With r2SCAN+rVV10, we obtain for BaGeS2 (space group P21/c, monoclinic) a V/N of 26.8 Å³/atom.

Calculations on Sn3AgCa (space group Cm, monoclinic) with r2SCAN yield a V/N of 27.4 Å³/atom.